## wurtzite Al0.67Sc0.33N(0001) capacitor with short-circuited Mo(110) electrodes, 8 cation planes thick, ordered alloy with zigzag chains of the rarer cation, bcc Mo strained to fit the film, abrupt single-domain model, with Nb in place of the metal of the electrode's first plane at its top interface, polarized toward the top interface, at the interface that the polarization points away from
r2SCAN+rVV10 results
remark: not checked against measurements
areal density of N(film)–Mo(electrode) contacts: 19.3 per nm²
smallest interatomic separation between film-side N and electrode-side Mo: 2.06 Å
interatomic distance averaged over N(film)···Mo(electrode) contacts: 2.32 Å
areal density of Al(film)–Mo(electrode) contacts: 13.3 per nm²
smallest interatomic separation between film-side Al and electrode-side Mo: 2.66 Å
interatomic distance averaged over Al(film)···Mo(electrode) contacts: 2.92 Å